Crystal	Space group	Functional	Result
MgIrAs	Pnma	r2SCAN	real part of the dielectric function at 633 nm 2.4; imaginary part of the dielectric constant at a wavelength of 633 nm 13
CsRb5Cl6	No. 12	r2SCAN+rVV10	average net Bader charge per Cs atom 0.84 e; average net Bader charge per Rb atom 0.85 e; average net Bader charge per Cl atom -0.85 e
TaRhPd	Cmcm	r2SCAN	DOS at EF with SOC 0.26 per eV per atom
Zr2RhPt5	Pbam	r2SCAN	bare plasma frequency ωpl 3.31 eV; RMS Fermi velocity 3.83 ×10⁵ m/s; ρλ 20.1 ×10⁻¹⁶ Ω m²; minimum plasma frequency 3.23 eV; ωp,max 3.42 eV; ρλ product along the best axis 19.2 ×10⁻¹⁶ Ω m²
ordered Rb0.5K0.5LiS	No. 99	r2SCAN	rubidium electric field gradient (Vzz) 0.21 ×10²¹ V/m²; Rb-site field-gradient asymmetry parameter 0.00; absolute value of the nuclear quadrupole coupling constant of rubidium 0.693 MHz; frequency of the uppermost Rb NQR line 0.347 MHz; potassium electric field gradient (Vzz) 1.19 ×10²¹ V/m²; K-site field-gradient asymmetry parameter 0.00
Bi2ZnO5	No. 61	r2SCAN	nearest-neighbour Zn–O distance 1.95 Å; nearest-neighbour Bi–O distance 2.07 Å
C7H11KO9S	P-1	r2SCAN+rVV10	K0 20 GPa
Fr4ZrSe4	I-42m	r2SCAN+rVV10	ΔE(VB1–VB2) 0.00 eV